Calculated properties

When heavily silicon-doped GaAlAs2 (P-4m2) with 12.5% gallium-site substitution (1.4×10²¹ cm⁻³) (ordered alloy supercell, periodic charge-neutral doping, pristine r2SCAN lattice constants) is calculated with r²SCAN (remark: not checked against measurements; rough, as the carriers share unlike valleys), the ⟨Δa/a⟩ expected on full cell relaxation is -0.038 %, the fractional change in the c lattice constant if the supercell were relaxed is -0.057 %, the stress-free strain perpendicular to c is -0.029 %, the fractional lattice constant change divided by dopant number density is -0.28 Å³ and the computed strain-only band gap change ΔEg on doping is 0.004 eV.
We ran r²SCAN on O-substituted AlAs (F-43m, 1.56% O occupancy on the As site, 3.4×10²⁰ cm⁻³) (r2SCAN cell size and shape kept as before doping, periodically spaced neutral dopants, local point group 3m) (remark: not checked against measurements) and found that its ⟨Δa/a⟩ expected on full cell relaxation is -0.238 %, its fractional lattice constant change divided by dopant number density is -6.98 Å³ and its computed strain-only band gap change ΔEg on doping is -0.011 eV.
When MgZnO2 (Pmc21) with Ce on 3.12% of the Mg sites (6.6×10²⁰ cm⁻³) (ordered alloy, periodic array of neutral dopants, at the undoped r2SCAN lattice) is calculated with r²SCAN (remark: not checked against measurements), the ⟨Δa/a⟩ expected on full cell relaxation is 0.407 %, the εa, dopant-induced strain along a with the cell relaxed is 0.564 %, the lattice strain along b if the cell were freed is 0.345 %, the fractional change in the c lattice constant if the supercell were relaxed is 0.311 %, the fractional lattice constant change divided by dopant number density is 6.15 Å³ and the computed strain-only band gap change ΔEg on doping is -0.034 eV.
We ran r²SCAN on tin-doped InAlP2 (P-4m2) containing 6.8×10²⁰ cm⁻³ of substitutional Sn_Al (6.25% of that sublattice) (ordered alloy supercell, periodic charge-neutral doping, pristine r2SCAN lattice constants) (remark: not checked against measurements) and found that its ⟨Δa/a⟩ expected on full cell relaxation is 0.362 %, its fractional change in the c lattice constant if the supercell were relaxed is 0.243 %, its stress-free strain perpendicular to c is 0.422 %, its fractional lattice constant change divided by dopant number density is 5.33 Å³ and its computed strain-only band gap change ΔEg on doping is 0.025 eV.
When Y-doped ZnO (P63mc, 1.39% of Zn sites substituted, 5.9×10²⁰ cm⁻³) (periodic charge-neutral doping, pristine r2SCAN lattice constants) is calculated with r²SCAN (remark: not checked against measurements), the ⟨Δa/a⟩ expected on full cell relaxation is 0.247 %, the fractional change in the c lattice constant if the supercell were relaxed is 0.124 %, the stress-free strain perpendicular to c is 0.308 %, the fractional lattice constant change divided by dopant number density is 4.19 Å³ and the computed strain-only band gap change ΔEg on doping is -0.009 eV.
When InAlP2 (P-4m2) with Zn on 6.25% of the In sites (6.8×10²⁰ cm⁻³) (ordered alloy, periodic array of neutral dopants, at the undoped r2SCAN lattice) is calculated with r²SCAN (remark: not checked against measurements), the ⟨Δa/a⟩ expected on full cell relaxation is -0.253 %, the fractional change in the c lattice constant if the supercell were relaxed is 0.014 %, the stress-free strain perpendicular to c is -0.386 %, the fractional lattice constant change divided by dopant number density is -3.71 Å³ and the computed strain-only band gap change ΔEg on doping is -0.027 eV.